First-principles data

## CdZn2Te3 (Cc)
a fit to the RPA's screening (on r2SCAN's bands) results
screening parameter: 1.15 Å⁻¹

## delafossite silver aluminate (R$\bar{3}$m, no. 166)
a fit to the RPA's screening (on r2SCAN's bands) results
screening parameter: 1.41 Å⁻¹

## kyanite (Al$_{2}$SiO$_{5}$) (P$\bar{1}$, no. 2)
a fit to the RPA's screening (on r2SCAN's bands) results
screening parameter: 1.49 Å⁻¹

## B20 RuGe (P2$_{1}$3, no. 198)
a fit to the RPA's screening (on r2SCAN's bands) results
screening parameter: 1.50 Å⁻¹

## InAl2F9 (P321)
a fit to the RPA's screening (on r2SCAN's bands) results
screening parameter: 1.47 Å⁻¹

## Zn$_{3}$BeTe$_{4}$ (zinc beryllium telluride) (P$\bar{4}$3m, no. 215)
a fit to the RPA's screening (on r2SCAN's bands) results
screening parameter: 1.18 Å⁻¹

## Ca$_{3}$Ga$_{4}$O$_{9}$ (calcium gallium oxide) (Cmm2, no. 35)
a fit to the RPA's screening (on r2SCAN's bands) results
screening parameter: 1.38 Å⁻¹

## ordered Ga$_{0.25}$Al$_{0.75}$N (Pm, no. 6)
a fit to the RPA's screening (on r2SCAN's bands) results
screening parameter: 1.40 Å⁻¹

## HfSiO4 (I41/amd)
a fit to the RPA's screening (on r2SCAN's bands) results
screening parameter: 1.48 Å⁻¹

## MgSc2O4 (Fd-3m)
a fit to the RPA's screening (on r2SCAN's bands) results
screening parameter: 1.41 Å⁻¹

## Ag$_{2}$CdSiTe$_{3}$Se (Cm, no. 8)
a fit to the RPA's screening (on r2SCAN's bands) results
screening parameter: 1.17 Å⁻¹

## thallium pentasulfide (P2$_{1}$2$_{1}$2$_{1}$, no. 19)
a fit to the RPA's screening (on r2SCAN's bands) results
screening parameter: 1.21 Å⁻¹

## gallium monoxide (Imm2, no. 44)
a fit to the RPA's screening (on r2SCAN's bands) results
screening parameter: 1.26 Å⁻¹

## AgCd$_{2}$AlO$_{4}$ (silver cadmium aluminum oxide) (I$\bar{4}$2m, no. 121)
a fit to the RPA's screening (on r2SCAN's bands) results
screening parameter: 1.35 Å⁻¹

## alpha-tin tungstate
a fit to the RPA's screening (on r2SCAN's bands) results
screening parameter: 1.32 Å⁻¹

## lanthanum hafnate pyrochlore
a fit to the RPA's screening (on r2SCAN's bands) results
screening parameter: 1.42 Å⁻¹

## AuSiP (R3m, no. 160)
a fit to the RPA's screening (on r2SCAN's bands) results
screening parameter: 1.28 Å⁻¹

## wurtz-stannite AgCd$_{2}$GaS$_{4}$
a fit to the RPA's screening (on r2SCAN's bands) results
screening parameter: 1.24 Å⁻¹

## CdAlSbTe (R3m, no. 160)
a fit to the RPA's screening (on r2SCAN's bands) results
screening parameter: 1.13 Å⁻¹

## Li2SnSe3 (Cc)
a fit to the RPA's screening (on r2SCAN's bands) results
screening parameter: 1.13 Å⁻¹

## rubidium tetrafluoroaluminate (P4/mbm, no. 127)
a fit to the RPA's screening (on r2SCAN's bands) results
screening parameter: 1.47 Å⁻¹

## KCuZrSe$_{3}$ (potassium copper zirconium selenide) (Cmcm, no. 63)
a fit to the RPA's screening (on r2SCAN's bands) results
screening parameter: 1.21 Å⁻¹

## MgNiF$_{6}$ (magnesium nickel fluoride) (R$\bar{3}$, no. 148)
a fit to the RPA's screening (on r2SCAN's bands) results
screening parameter: 1.37 Å⁻¹

## PZT 40/60 (Pmm2, no. 25)
a fit to the RPA's screening (on r2SCAN's bands) results
screening parameter: 1.37 Å⁻¹

## BaBe$_{2}$Si$_{2}$O$_{7}$ (Pmn2$_{1}$, no. 31)
a fit to the RPA's screening (on r2SCAN's bands) results
screening parameter: 1.44 Å⁻¹

## orthorhombic praseodymium gallate
a fit to the RPA's screening (on r2SCAN's bands) results
screening parameter: 1.44 Å⁻¹

## AsTeSe$_{2}$ (P1, no. 1)
a fit to the RPA's screening (on r2SCAN's bands) results
screening parameter: 1.02 Å⁻¹

## BaCa2(AsO4)2 (R-3)
a fit to the RPA's screening (on r2SCAN's bands) results
screening parameter: 1.43 Å⁻¹

## CuAu-type In$_{0.5}$Ga$_{0.5}$As
a fit to the RPA's screening (on r2SCAN's bands) results
screening parameter: 1.19 Å⁻¹

## chalcopyrite LiGaTe2 (I-42d)
a fit to the RPA's screening (on r2SCAN's bands) results
screening parameter: 1.11 Å⁻¹

## wurtzite magnesium telluride (P6$_{3}$mc, no. 186)
a fit to the RPA's screening (on r2SCAN's bands) results
screening parameter: 1.11 Å⁻¹

## Mg$_{2}$CdTeS$_{2}$ (Cmc2$_{1}$, no. 36)
a fit to the RPA's screening (on r2SCAN's bands) results
screening parameter: 1.17 Å⁻¹